## Si0.5Ge0.5(100)-(2×1), with one Cl on each dimer atom, after adsorbing 19.6 O per nm², 1.23 nm² cell
r2SCAN+rVV10 results
remark: a rebuilt layer, which a real surface needn't reach; one random arrangement of the alloy
mean Bader charge before the modification (surface Si bonded to 3 O of the added atoms): 0.44 e
mean Bader charge after the modification (surface Si bonded to 3 O of the added atoms): 2.94 e
mean length of the intact back bonds to Ge before the modification (surface Si bonded to 3 O of the added atoms): 2.392 Å
mean length of the intact back bonds to Ge after the modification (surface Si bonded to 3 O of the added atoms): 2.366 Å

## amorphous InGaZnO_x (In/Ga/Zn molar ratio 3/1/1), O atom (neighbours Zn at 2.10 Å (which has 4 O), In at 2.11 Å (6 O), In at 2.11 Å (5 O); 2.42 Å from the defect) at interstitial H (charge 0; as H on metal; nearest metals Zn at 1.7 Å, Zn at 2.0 Å, In at 2.9 Å, In at 3.0 Å and In at 3.2 Å)
LAK on r2SCAN geometries results
remark: a learned potential made the glass; the structure isn't a minimum in HSE06; this form is never the stable one in HSE06
net s spin on the atom (in its PAW sphere): 0.005 electrons
net p spin on the atom (in its PAW sphere): 0.137 electrons

## bare Mo(110) slab, surface Mo atom (bonded to 10 Mo, and to Hf of the adsorbate; 0.1 Å below the adsorbate-free surface's top heavy atom) beside intact adsorbed Hf(OMe)4, adsorbate coverage of 0.89 per nm²
r2SCAN ΔSCF on r2SCAN+rVV10 geometries results
remark: its lab check passed, but had no case like this
core-level Mo 3d5/2 binding energy (from the Fermi level, calibrated to one measured line): 227.39 eV
core-level Mo 3d5/2 binding-energy shift (relative to the substrate's own line): -0.50 eV
initial-state part of the Mo 3d5/2 shift (relative to the substrate's own line): -0.48 eV
final-state (screening) part of the Mo 3d5/2 shift (relative to the substrate's own line): -0.02 eV

## ZrSi2 [Cmcm], tungsten displaced off-center from the silicon lattice site, Si site, Wyckoff 4c, nearest neighbor Si, d_NN = 2.39 Å
RPBE results
remark: not checked against measurements
formation energy relative to that of W's most stable site (extreme Zr-rich limit, where a native defect costs no energy): 0.00 eV
formation energy relative to that of W's most stable site (extreme Si-rich limit, where a native defect costs no energy): 3.55 eV
formation energy relative to that of W's most stable site (chemical potentials midway between their two extremes): 1.34 eV

## gas-phase dissociative ionization e⁻ + TaCl4(SMe) → TaCl4 + SMe⁺ + 2 e⁻
PBE0-D3(BJ)//ωB97X-D3(BJ) results
remark: not checked against measurements
thermochemical threshold energy at 0 K: 11.85 eV

## an isolated pair of neutral C and Rh atoms, lowest electronic state found, relative to the separate atoms
scalar-relativistic Hartree-Fock results
remark: not checked against measurements
interaction energy (1 Å apart): 27.72 eV
interaction energy (1.1 Å apart): 13.92 eV
interaction energy (1.2 Å apart): 6.305 eV
interaction energy (1.3 Å apart): 2.258 eV
interaction energy (1.4 Å apart): 0.333 eV

## Er-doped wurtzite GaN with Er on 25% of cation sites, relaxed lattice parameters and positions (zero stress), one Ga36Er12N48 SQS, no configurational averaging
HSE06 results
remark: the same calculation in r2SCAN+rVV10 missed its lab check
optical permittivity perpendicular to c: 5.46
optical permittivity along c: 5.55

## self-trapped-hole peroxide state (q = +2) in amorphous In2O3, in the few-Å vicinity of a VBM O atom, initially threefold coordinated by In (2.03, 2.07, 2.07 Å)
HSE06 (relaxed in HSE06) results
remark: a learned potential made the glass; not checked against measurements, and a related check on crystals missed; one site in one model
effective correlation energy U: -0.89 eV

## V–Zn pair (neutral atoms, isolated), stationary Zn atom bombarded by V at the stated lab energy, classical treatment, repulsive wall only, lowest state found
scalar-relativistic r2SCAN results
remark: not checked against measurements
nuclear stopping cross section (at 178 eV): 301 eV Å²
nuclear stopping cross section (at 534 eV): 538 eV Å²
nuclear stopping cross section (at 1779 eV): 932 eV Å²
nuclear stopping cross section (at 5337 eV): 1450 eV Å²

## tetragonal (P4mm) PbTiO3(001) sandwiched between RuO2-terminated SrRuO3(001) electrodes under short-circuit conditions, 21 cation planes thick, ending in PbO, cubic perovskite SrRuO3 strained to fit the film, abrupt single-domain model, planes counted from the interface that the polarization points away from
r2SCAN+rVV10 results
remark: not checked against measurements
density of states at the Fermi level in cation plane 13: 8e-08 per eV per cation
density of states at the Fermi level in cation plane 14: 2.4e-06 per eV per cation
density of states at the Fermi level in cation plane 15: 1.2e-06 per eV per cation
density of states at the Fermi level in cation plane 16: 5.6e-05 per eV per cation
density of states at the Fermi level in cation plane 17: 5.2e-05 per eV per cation
density of states at the Fermi level in cation plane 18: 0.0018 per eV per cation

## Al/Co-terminated CoAl(110) with one Co atom 2.1 Å below the surface replaced by Hf
RPBE on rescaled rev-vdW-DF2 geometries results
remark: the same calculation in rev-vdW-DF2 missed its lab check on pure metals
substitution energy (Hf taken from solid Hf, Co returned to ferromagnetic solid Co): 1.12 eV
segregation energy (from the like site 4.1 Å deep, negative if this site is favored): -1.32 eV

## surface reaction Al(CH3)3(ads) + TaCl5(ads) → Al(CH3)3Cl(ads) + TaCl4(ads) on Al-terminated Al3Ta(110)
rev-vdW-DF2 results
remark: this method puts whole depositions too far uphill; the program warned about an electronic state
reaction energy (each species adsorbed separately): -0.57 eV

## gas-phase dissociative ionization e⁻ + Hf(NMe2)2(NEtMe) → Hf(NMe2)2⁺ + NEtMe + 2 e⁻
B2GP-PLYP-D3(BJ)//ωB97X-D3(BJ) results
remark: not checked against measurements
thermochemical threshold energy at 0 K: 9.49 eV

## amorphous InGaZnO_x (In/Ga/Zn molar ratio 1/1/4), O atom (bonded to 2 Ga and 1 Zn; 2.81 Å from the defect) at interstitial H (charge -1; as H on metal; nearest metals Ga at 1.5 Å, In at 2.3 Å, Zn at 2.5 Å, Zn at 2.5 Å and Zn at 3.1 Å)
r2SCAN results
remark: not checked against measurements; a learned potential made the glass; usually not the lowest form at this charge; includes a lasting rearrangement of the glass; without the cell's charged background, about 0.2 eV higher per unit of positive charge; with the core hole its sign may differ
initial-state O 1s binding-energy shift (relative to its element's mean in the defect-free film): 0.02 eV
initial-state O 1s binding-energy shift (relative to the same atom without the defect): 0.17 eV

## the Σ3 (110)/(114)[1-10] asymmetric tilt grain boundary in CsCl-type NiAl
PBEsol + Landauer transport results
remark: the same calculation in r2SCAN missed its lab check on pure metals' clean boundaries
specific resistance: 0.704 fΩ m²
mean electron reflection probability (incident from the (110) grain): 42.6 %
mean electron reflection probability (incident from the (114) grain): 41.1 %
Landauer conductance per area: 0.5935 ×10¹⁵ S/m²

## gaseous FeO2⁺, quartet, rearranged, cation of: iron dioxide
ωB97X-D3(BJ) results
remark: lacks the spin-orbit correction
Hirshfeld charge on the Fe atom: 1.01 e
Hirshfeld charge on each O atom: -0.01 e
Hirshfeld spin population on the Fe atom: 3.56
Hirshfeld spin population on each O atom: -0.28

## Sc(MeCp)3 adsorbed on α-cristobalite SiO2(101) with 4.9 single silanols per nm², intact molecule, surface coverage 0.61 nm^-2
r2SCAN+rVV10 results
remark: partly dissociated, with a bond stretched by over 18%
deformation energy of the surface: 0.28 eV
deformation energy of the adsorbate: 0.52 eV
interaction energy of the deformed adsorbate and surface: -1.97 eV
nonlocal dispersion term of the adsorption energy: -0.62 eV

## Zr2InC MAX phase, at the r2SCAN equilibrium geometry
LAK + Boltzmann transport with a constant mean free path results
remark: the same calculation in r2SCAN missed its lab check; the mean Hall coefficient's sign depends on the scattering that is assumed; so anisotropic that a polycrystal's value can lie far from the mean
ordinary weak-field Hall coefficient at 295 K (negative if electron-like) (field along a): -0.830 ×10⁻¹⁰ m³/C
ordinary weak-field Hall coefficient at 295 K (negative if electron-like) (field along c): 3.93 ×10⁻¹⁰ m³/C
ordinary weak-field Hall coefficient at 295 K (negative if electron-like) (averaged over directions): 0.755 ×10⁻¹⁰ m³/C

## the reaction SiCl2F2* → SiClF2* + Cl* on Si-terminated TaSi2(10-12)
harmonic transition-state theory on RPBE//rev-vdW-DF2 results
remark: the reactant is unbound in this method, so this means little
log10 of the forward rate constant in s⁻¹ (200 °C): 2.3
log10 of the forward rate constant in s⁻¹ (300 °C): 4.0
log10 of the forward rate constant in s⁻¹ (400 °C): 5.2

## single Rh adatom at a B-type step on Rh(111) with Bi in every other edge site
PBEsol results
remark: the same calculation in r2SCAN+rVV10 missed its lab check on barriers; the added element's arrangement is assumed
hopping barrier on the upper terrace: 0.194 eV

## elementary step *MoBr4 → *MoBr3 + *Br on tetragonal-phase MoSi2(110) with mixed Mo/Si termination
harmonic transition-state theory on RPBE//rev-vdW-DF2 results
log10 of the forward rate constant in s⁻¹ (200 °C): 8.6
log10 of the forward rate constant in s⁻¹ (300 °C): 9.3
log10 of the forward rate constant in s⁻¹ (400 °C): 9.9
log10 of the backward rate constant in s⁻¹ (300 °C, per site at unit coverages): 10.3
log10 of the reaction probability per collision from the gas (300 °C): 0.0

## amorphous SiOCN with 11% H and one added Mo atom, charge state q = +2, lowest-energy site per supercell, averaged over supercells
r2SCAN results
remark: the glass is a bond-switching model
Bader charge of Mo: 1.59 e
net spin moment: 4 μB

## the reactant complex of the gas-phase reaction SiCl(CH3)3 + HOSiH2OSiH2OH → Si(CH3)3(OSiH2OSiH2OH) + HCl, singlet; second reactant: a molecular model of a pair of neighbouring silanols; surface modeled: silica
r2SCAN-D4//ωB97X-D3(BJ) results
remark: not checked against measurements
enthalpy at 298 K relative to the separated reactants: -28.5 kJ/mol

## aqueous conversion of [Ru(NH2OH)3(H2O)3]³⁺ (octahedral, doublet, ligand bound by 2 O on N and 1 amine N, protonated at O on N and amine N ×2) to [Ru(NH2OH)3(H2O)3]³⁺ (octahedral, doublet, ligand bound by 1 O on N and 2 amine N, protonated at O on N ×2 and amine N), ligand, in any protonation state: hydroxylamine
ωB97M-V/SMD//B3LYP-D4 with 12 explicit outer waters and a learned potential's vibrations results
remark: not checked against measurements; unsure by about 10 kJ/mol
standard Gibbs energy change at 25 °C: 23.0 kJ/mol

## a free-standing (011) film of 5 cation layers cut from polar orthorhombic (Pmn21) HfO2, indexed on a 3.4 × 5.1 × 3.8 Å cell, at +1.5% biaxial strain, bare
PBEsol on r2SCAN+rVV10 geometries results
remark: not checked against measurements
energy of the equally strained crystal that it was cut from relative to the bulk monoclinic (P21/c) phase without strain: 130.4 meV per cation
vacuum level at the polarization's positive face minus that at its negative face: 0.00 eV

## Ne–S pair (neutral atoms, isolated), stationary Ne atom bombarded by S at the stated lab energy, classical treatment, repulsive wall only, lowest state found
scalar-relativistic r2SCAN results
remark: not checked against measurements
nuclear stopping cross section (at 259 eV): 272 eV Å²
nuclear stopping cross section (at 777 eV): 476 eV Å²
nuclear stopping cross section (at 2589 eV): 705 eV Å²
nuclear stopping cross section (at 7766 eV): 838 eV Å²

## α-PbO2 form of TiO2 co-doped on the Ti sublattice with 1 La and 1 Sb per 8 formula units, most favorable arrangement found, C2 symmetry, no external stress
r2SCAN+rVV10 results
remark: not checked against measurements; the α-PbO2-type cell is partly reconstructed; the α-PbO2-type cell's phonons weren't tested
mean bond length of Ti: 1.954 Å
effective coordination number of Ti: 5.5
mean bond length of La: 2.415 Å
effective coordination number of La: 7.3
mean bond length of Sb: 1.988 Å
effective coordination number of Sb: 5.9

## NbC [Fm-3m], decohesion between adjacent (111) planes, stepped cut, 6.34 Å × 6.34 Å cell with a cell angle of 60°
PBEsol on rescaled r2SCAN geometries results
remark: not checked against measurements
relaxed work of separation (both faces together, for the lowest structure found in r2SCAN): 6.54 J/m²

## gas-phase reaction Co(acac)(C2H4)2 + H2 → CoH(C2H4)2 + Hacac, acac: acetylacetonato
transition-state theory on ωB97M-V//PBE0-D3(BJ) results
remark: not checked against measurements; the saddle lies below the separated products; a ground state's spin is unsure; oxidative addition wasn't searched
log10 of the rate per molecule in s⁻¹ under 100 Pa of the co-reactant (200 °C): -8.9
log10 of the rate per molecule in s⁻¹ under 100 Pa of the co-reactant (300 °C): -6.6
log10 of the rate per molecule in s⁻¹ under 100 Pa of the co-reactant (400 °C): -5.0

## mono-H-terminated Si(111), one H per top-layer Si, etch step (*Si)GeF3 + HF(g) + H2O(g) → *SiH + GeF4(g) + H2O(g) (HF breaking the last Ge-Si back bond, with H2O as the proton's relay), 1.15 nm² surface cell
r2SCAN+rVV10 results
lower bound on the transition state's imaginary frequency: 970 cm-1

## anatase TiO2 co-doped with 2 Sc substituting for Ti and 2 interstitial Li per 8 formula units, most stable ordering identified (C2/m), optimized at zero stress, undistorted anatase axes labeled so that a ≤ b
LDA results
remark: the same calculation in PBEsol on the r2SCAN+rVV10 structure missed its lab check; functionals give different space groups
optical permittivity along a: 5.89
optical permittivity along b: 5.78
optical permittivity along c: 5.41

## a-InGaZnO4 (low density, 4.75 g/cc), In atom (bonded to 5 O and 1 H; to 5 O without the defect; 2.04 Å from the defect) at an O vacancy holding two H (charge 0; as two H on metals; the missing O was bonded to 2 In and 1 Ga; nearest metals Ga at 1.7 Å, In at 2.0 Å, In at 2.4 Å, Ga at 3.3 Å and Zn at 3.8 Å)
r2SCAN results
remark: such values missed their lab check, which had only other elements; a learned potential made the glass; the sign means little, as η is near 1
quadrupole coupling C_Q of ¹¹⁵In: 142 MHz
field-gradient asymmetry η: 0.95